Task: estimate the LAK on r²SCAN geometries result for an O atom (neighbours Ga at 1.82 Å (which has 4 O), Zn at 1.92 Å (4 O), In at 2.14 Å (6 O); 3.97 Å from the defect) at interstitial H (charge -1; as H on metal; nearest metals Zn at 1.7 Å, In at 1.8 Å, Zn at 2.9 Å, In at 3.2 Å and Ga at 3.3 Å) in low-density a-InGaZnO4 model with ρ = 4.75 g·cm⁻³ (remark: such values missed their lab check; a learned potential made the glass; usually not the lowest form at this charge).
Answer: quadrupole coupling C_Q of ¹⁷O 4.92 MHz and field-gradient asymmetry η 0.27

Q: What does r²SCAN+rVV10 give for one Kr atom in densified amorphous SiO2 (remark: not checked against measurements; the glass is a bond-switching model)?
A: The solution energy at the lowest site (from the free gas, negative if bound, median over 5 cells) is 0.23 eV and the solution energy at the lowest site with zero-point energy (from the free gas, negative if bound, median over 5 cells) is 0.25 eV.